Calculated properties

C on N's site with added H near the interface of Al2O3 on GaN(0001), 4.1 Å into the GaN from interface 1, the Ga face, (0001), of GaN against Al2O3 | hybrid DFT (HSE06) (remark: one site in one model) | net spin moment of the cell at charge 0: 0.00 μ_B
rearranged form of amorphous SiO2 with OH, after adsorbing 2.8 HF per nm², reaction HF(g) → HF(surface, split or whole), 1.45 nm² cell | RPBE//r2SCAN+rVV10 (remark: not checked against measurements; a rebuilt layer, which a real surface needn't reach; one patch of a glass that a learned potential made) | mean ΔE_rxn from zero up to this coverage: -0.69 eV | mean energy change of the reaction on going from 1.4 nm⁻² to this coverage: -0.58 eV
anatase TiO2 with 3 B for Ti and 1 interstitial B in 16 formula units, lowest arrangement found, stress-free, space group P1, the ideal anatase cell's axes a ≤ b, single domain at 0 K and fixed strain | DFT (PBEsol) (remark: the same calculation in r2SCAN+rVV10 missed its lab check) | large-signal permittivity along a over ±1 MV/cm: 35.6 | P_ind at 1 MV/cm along the less polarizable of +a and −a: 3.02 μC/cm² | stored energy density at 1 MV/cm along a (stiffer field polarity): 1.50 J/cm³ | induced polarization P_ind (1 MV/cm, E ∥ a, softer sense): 3.11 μC/cm² | stored energy density at 1 MV/cm along a (softer field polarity): 1.56 J/cm³
decomposition of SiH2Cl2* to SiH2Cl* + Cl* over Ni/Si-terminated NiSi(111) in the presence of coadsorbed CO (8.6 nm⁻²), 1.16 nm² cell | RPBE//rev-vdW-DF2 (remark: the surface itself rearranges; the layer rearranges into a higher form than its reference, and a lower one may exist; the barrier may be too high, as the path starts above the reactants' lowest state) | reverse activation barrier from the separately adsorbed products: 3.65 eV
Ru_Mo + H adatom pair in a suspended 2H-MoS2 monolayer | r2SCAN+rVV10 (remark: a lower bound, as the guest's own compounds aren't counted; not checked against measurements) | ΔE_f(D⁰) for Mo-rich growth, with hcp Ru and H2 gas as the Ru and H reservoirs: 3.21 eV | ΔE_f(D⁰) for S-rich growth, with hcp Ru and H2 gas as the Ru and H reservoirs: 0.44 eV
ordered Hf0.5Zr0.5O2 [No. 7], pair made of an Y substitutional on Hf and a La substitutional on Hf (Y_Hf–La_Hf), polar orthorhombic phase, Hf and Zr in alternate (001) planes, charge 0 | DFT (r2SCAN) (remark: such values missed their lab check) | initial-state shift in O 1s core-electron binding energy (ΔCEBE) from its perfect-crystal value, for a single atom 4.1 Å from the defect center: -0.15 eV | initial-state shift in O 1s core-electron binding energy (ΔCEBE) from its perfect-crystal value, for a single atom 4.2 Å from the defect center: -0.32 eV | initial-state shift in O 1s core-electron binding energy (ΔCEBE) from its perfect-crystal value, for a single atom 5.4 Å from the defect center: 0.29 eV | initial-state shift in O 1s core-electron binding energy (ΔCEBE) from its perfect-crystal value, for a single atom 6.5 Å from the defect center: 0.27 eV
Si(111), with one H on each top Si atom, etch step (*Si)3Si(CH3) + HCl(g) → (*Si)2SiCl(CH3) + *SiH (HCl breaking the Si-Si back bond), 1.15 nm² cell | transition-state theory on RPBE//r2SCAN+rVV10 (remark: r2SCAN+rVV10 missed its lab check on barriers; a lower path may exist) | log10(r/s⁻¹) for barrier crossing per vacant site from the gas at 1 Torr and 25 °C: -33.6 | log10(r/s⁻¹) for barrier crossing per vacant site from the gas at 1 Torr and 250 °C: -17.9 | log10(r/s⁻¹) for barrier crossing per vacant site from the gas at 1 Torr and 600 °C: -9.4
extra Sn atom in phosphosilicate glass with one P to eight Si, charge +1, mean over cells' lowest sites | DFT (r2SCAN) (remark: this method missed its lab check; the glass is a bond-switching model) | shortest interatomic distance from Sn: 2.26 Å
ordered GeSe0.25S0.75 [No. 2], N substitutional on S (N_S), an ordered alloy, on the 2i site with 3 Ge neighbours at a mean 2.44 Å | r2SCAN+rVV10 | Bader charge of the N atom in charge state -1: -1.55 e
(0001)-oriented α-Al2O3 with a hydroxylated surface, 15.3 bridge-bonded OH per nm², reaction O-H* + MoOCl4 → O-MoOCl3* + HCl (first ligand exchange), 1.37 nm² cell | RPBE//r2SCAN+rVV10 (remark: r2SCAN+rVV10 missed its lab check on barriers; a lower path may exist) | forward barrier, highest climb from a minimum to a saddle point: 0.49 eV
amorphous In-Zn-O with In:Zn = 5:1, O atom (bonded to 2 In and 2 Zn; to 3 In and 1 Zn without the defect; 2.76 Å from the defect) at an O vacancy holding two H (charge 0; as two H on metals; the missing O was bonded to 3 In; nearest metals In at 1.8 Å, In at 2.2 Å, In at 2.3 Å, In at 3.1 Å and In at 3.3 Å) | HSE06 on r2SCAN geometries (remark: such values missed their lab check; a learned potential made the glass; includes a lasting rearrangement of the glass) | ¹⁷O quadrupolar coupling constant C_Q: 3.29 MHz
amorphous In-Ga-Zn oxide (In:Ga:Zn = 1:2:1), O atom (neighbours Ga at 1.92 Å (which has 5 O), Zn at 1.96 Å (4 O), Zn at 2.08 Å (4 O), In at 2.11 Å (6 O)), defect-free, quenched sample 8, rearranged to a lower form, 1 eV broadening, energy scale calibrated to ZnO's measured peak | LAK with a full core hole on r2SCAN geometries (remark: such values missed their lab check; a learned potential made the glass) | O K-edge XANES onset energy at σ = 0.25 Mb: 532.36 eV | O K-edge XAS intensity-weighted average energy (IWAE, 528–548 eV): 538.93 eV | O K-edge XANES peak energy (peak 1 of 3): 534.4 eV | photon energy of O K-edge absorption peak 2 of 3: 540.3 eV | energy position of peak 3 of 3 in the O K-edge absorption spectrum: 546.6 eV
H3O⁺-promoted hydrolysis of the Si–N bond of the Si3N4 model cluster Si(NH2)3-NH2 in water, 4 further explicit waters, etchant at 1 mol/L, associative path | PBE0-D3(BJ)/SMD//B3LYP-D4 (remark: this method missed its lab check) | ΔG(separated reactants → reactant complex) at 25 °C: -36.1 kJ mol⁻¹ | Gibbs free energy of the first transition state (Si-O bond formation) relative to the separated reactants at 25 °C: -13.0 kJ mol⁻¹ | relative Gibbs energy of the adduct INT2 (25 °C, separated reactants as zero): -24.7 kJ mol⁻¹ | Gibbs energy of the third reaction intermediate (adduct) minus the summed Gibbs energies of the individual reactants at 25 °C: -95.1 kJ mol⁻¹ | Gibbs free energy of the fourth intermediate (adduct) relative to the separated reactants at 25 °C: -96.9 kJ mol⁻¹ | fourth transition-state free energy with respect to infinitely separated reactants (silicon–nitrogen bond cleavage, 25 °C): -57.2 kJ mol⁻¹
a bilayer of PtSSe (Se-Pt-S from the bottom) on PtSSe (S-Pt-Se from the bottom) midway between AbC AcB and AbC BaC stacking, sites lettered from the bottom, anions in capitals | r2SCAN+rVV10 (remark: not checked against measurements) | total energy minus that of the AbC AcB-stacked structure: 20.40 meV per unit cell | interlayer separation measured between the facing planes of atoms: 3.237 Å
Ga2O3 in the amorphous phase, O atom (neighbours Ga at 1.83 Å (which has 4 O), Ga at 1.88 Å (4 O), Ga at 1.90 Å (4 O); 3.37 Å from the defect) at an O vacancy holding one H (charge -1; as H on metal; the missing O was bonded to 3 Ga; nearest metals Ga at 1.9 Å, Ga at 2.0 Å, Ga at 2.2 Å, Ga at 3.0 Å and Ga at 3.2 Å) | LAK ΔSCF on r2SCAN geometries (remark: not checked against measurements; a learned potential made the glass; metals trap two of the electrons; without the cell's charged background, about 0.2 eV higher per unit of positive charge) | O 1s core-level shift (CLS) from the mean O binding energy in the pristine film: 0.37 eV
ZrN [Fm-3m], Ir migration by the vacancy mechanism, on N's site, paired with a vacancy of N, rich limits set by the pure elements or spontaneous vacancies, ignoring other compounds | optB86b-vdW on r2SCAN geometries (remark: the same calculation in r2SCAN missed its lab check; diffusion in real samples may be far faster) | diffusion activation energy at the equilibrium vacancy concentration under Zr-rich conditions: 3.41 eV | diffusion activation energy at the equilibrium vacancy concentration under N-rich conditions: 6.23 eV
bare Ru(0001), band of the symmetric Ti-Cl stretch of Cl bonded to Ru and Ti (mixed with the Ru-Cl stretch of Cl bonded to Ru and Ti; one mode per cell) at the reacting site before the step TiCl3* → TiCl2* + Cl* (earlier: TiCl4 dissociates at its bond to Cl), 1.0 nm² cell | rev-vdW-DF2 | average interatomic distance in the bonds that stretch: 2.326 Å
a shorted capacitor of polar (Pca21) ZrO2 (001) between W(110) electrodes, 8 cation planes thick, bcc W strained to fit the film, abrupt single-domain model, polarization counted from cubic fluorite, with 1/2 O removed and 1/2 F added for each outermost cation at its top interface, polarized away from the top interface, at the interface that the polarization points toward | r2SCAN+rVV10 (remark: not checked against measurements) | distance along the interface normal from the film's last cations to the 1st electrode layer: 2.55 Å | rumpling of the electrode's first atomic plane: 0.34 Å | area-normalized Bader charge of the adjacent half-electrode: 0.01 e/nm² | average Bader charge of the film's outermost O atoms: -1.26 e | signed distance from the film's outermost cation plane to its outermost oxygen atom (outward positive): 0.92 Å
rocksalt-structured MgO/CaO superlattice with (111) interfaces, 3 and 1 cation planes in turn, stress-free, space group R-3m, pseudocubic axes a ≤ b ≤ c, single domain at 0 K and fixed strain | DFT (PBEsol) (remark: not checked against measurements; r2SCAN+rVV10 misses the rise in permittivity seen in real (Be,Mg)O films) | out-of-plane dielectric constant between fields of ±1 MV/cm: 12.1 | field-induced out-of-plane polarization at 1 MV/cm: 0.98 μC/cm² | stored energy density U at 1 MV/cm along the stacking direction: 0.49 J/cm³
Mo [No. 229], adsorbed atomic P on the (110) surface, unreconstructed, with the step along [1-11], on the vicinal (5 4 -1) surface with terraces 11.5 Å wide, one P per 8.1 Å of step | DFT (PBEsol) (remark: the same calculation in r2SCAN+rVV10 missed its lab check) | energetic preference for the best step site over the best terrace site (positive for accumulation at steps): 0.38 eV | ΔE_step per unit step length (P, terrace → step): -47 meV/Å | log10 of the step-to-terrace site occupancy ratio (most stable site of each, dilute Boltzmann estimate at 25 °C): 6.4 | log10 of the step-to-terrace site occupancy ratio (most stable site of each, dilute Boltzmann estimate at 200 °C): 4.1 | log10 of the step-to-terrace site occupancy ratio (most stable site of each, dilute Boltzmann estimate at 400 °C): 2.8
interstitial H in amorphous Sn-Zn oxide (Sn:Zn = 1:2), mean over 3 sites with 3 Zn around the site, Fermi level at the conduction band minimum, against ½H2 | hybrid DFT (HSE06) (remark: a learned potential made the glass; not checked against measurements; some of its traps are shallow in r2SCAN, and may ionise in a larger cell) | formation energy E_f of the -1 charge state (-1 state restricted to the hydride): 1.08 eV
CF3C(O)O on the (100) surface of rhodium | rev-vdW-DF2 (remark: this method missed its lab check) | formation energy ΔE_f with respect to gaseous H2O, CH4, HF and H2: 3.64 eV
Al [No. 225], Co-N pair (Co on Al's site and interstitial N), 108-site supercell, 4.30 Å apart, sharing 1 host neighbour, N beside 4 Al | RPBE on rescaled r2SCAN geometries (remark: not checked against measurements; may not be converged with the k-mesh) | E_bind (> 0 attractive, < 0 repulsive): 0.008 eV
amorphous Ga-Zn-O with Ga:Zn = 1:2, H atom (neighbours Zn at 1.53 Å (which has 2 O); nearest O at 2.73 and 3.01 Å) at an O vacancy with one H 2.4 Å away (charge -1; as H on metal; the missing O was bonded to 1 Ga and 3 Zn; the metals nearest to the vacant site are Zn at 1.6 Å, Ga at 1.8 Å, Zn at 2.0 Å, Zn at 2.5 Å and Zn at 3.5 Å) | DFT (r2SCAN) (remark: such values missed their lab check, which had only other elements; a learned potential made the glass; metals trap two of the electrons, and in HSE06 such forms are almost never as stable as charge +1) | ²H quadrupolar coupling constant (C_Q): 0.076 MHz | η (EFG): 0.03
Ge(100)-(2×1) with the dangling bond of each dimer atom saturated by H, gain peak (mostly the antisymmetric C-H stretch of CH3 bonded to N; the higher in wavenumber of 2 such) in the infrared difference spectrum (after less before, reacting groups only, field normal to the surface, 20 cm-1 line width) of the step Ge-H* + SiMe3(NMe2) → Ge-NMe2* + SiHMe3, 1.3 nm² cell | r2SCAN+rVV10 (remark: not checked against measurements; the product may have lower forms) | IR band strength gained per cell, quoted for a single line with the same peak height: 2.8 km/mol
W2C [P-31m], dissolved Pd, rich limits set by the pure elements or spontaneous vacancies, ignoring other compounds | DFT (r2SCAN) (remark: not checked against measurements) | equilibrium E_a for interstitial diffusion from the ground-state site, W-rich: 4.84 eV | equilibrium E_a for interstitial diffusion from the ground-state site, C-rich: 4.88 eV
amorphous In-Ga-O with In:Ga = 2:1, O atom (of a hydroxyl; neighbours Ga at 1.93 Å (which has 5 O), In at 2.21 Å (6 O), Ga at 2.34 Å (5 O); H at 0.983 Å; 0.98 Å from the defect) at interstitial H (charge +1; as a hydroxyl; nearest metals Ga at 2.4 Å, In at 2.6 Å, Ga at 2.8 Å, Ga at 2.9 Å and In at 3.0 Å) | DFT (r2SCAN) (remark: such values missed their lab check; a learned potential made the glass; the sign means little, as η is near 1) | ¹⁷O quadrupolar coupling constant C_Q: -5.24 MHz | η (EFG): 1
adsorbate-free monoclinic ZrO2(-111), one impact of a neutral 25 eV Ar atom, incident along the normal, aimed at a point 0.1 Å from the highest Zr atom, on a line that passes 1.71 Å from O at the top and 0.10 Å from Zr 0.9 Å below the top, slab at 0 K, depths below the host's highest atom, negative above it | r2SCAN molecular dynamics (remark: one trajectory, not a mean) | kinetic energy (KE) of the bombarding particle after 40.9 fs: 4.60 eV | kinetic energy (KE) of the bombarding particle after 55.2 fs: 5.67 eV | kinetic energy (KE) of the bombarding particle after 67.5 fs: 5.77 eV
MgO, Rh substitutional on Mg (Rh_Mg), net spin 1 μB at charge +2 and 0 μB at charge +1 | HISS (remark: the carrier changes its orbital on the way; from an extrapolated curve; such barriers missed their lab check, and real ones can be far lower) | height of the crossing point above the initial-state minimum in the configuration coordinate diagram, hole capture at q = +1: 0.00 eV
amorphous In-Ga oxide (In:Ga = 1:2), O atom (bonded to 1 In and 3 Ga; 3.97 Å from the defect) at interstitial H (charge -1; as a hydroxyl; nearest metals Ga at 2.5 Å, Ga at 2.5 Å, Ga at 2.5 Å, Ga at 2.6 Å and In at 2.8 Å) | LAK on r2SCAN geometries (remark: such values missed their lab check; a learned potential made the glass; metals trap two of the electrons, and in HSE06 such forms are almost never as stable as charge +1; includes a lasting rearrangement of the glass; the sign means little, as η is near 1) | ¹⁷O quadrupolar coupling constant C_Q: 2.10 MHz
gaseous RhCp(N2), name: (cyclopentadienyl)(dinitrogen)rhodium | G0W0@ωB97X-D3(BJ)//ωB97X-D3(BJ) (remark: not checked against measurements; a ground state's spin is unsure) | binding energy of the occupied level numbered 13 from the HOMO, degenerate sets counted once: 13.8 eV | binding energy of the occupied level numbered 14 from the HOMO, degenerate sets counted once: 15.9 eV | binding energy of the occupied level numbered 15 from the HOMO, degenerate sets counted once: 16.4 eV | binding energy of the occupied level numbered 16 from the HOMO, degenerate sets counted once: 17.5 eV | binding energy of the occupied level numbered 17 from the HOMO, degenerate sets counted once: 17.9 eV | binding energy of the occupied level numbered 18 from the HOMO, degenerate sets counted once: 19.7 eV
amorphous Ga-Zn-O with Ga:Zn = 5:1, Ga atom (bonded to 4 O; 3.57 Å from the defect) at an O vacancy holding one H (charge +1; as H on metal; the missing O was bonded to 3 Ga and 1 Zn; nearest metals Ga at 1.7 Å, Ga at 2.1 Å, Ga at 2.3 Å, Zn at 2.8 Å and Ga at 3.5 Å) | DFT (r2SCAN) (remark: such values missed their lab check; a learned potential made the glass) | C_Q (e²qQ/h) of ⁷¹Ga: -14.0 MHz | η (EFG): 0.59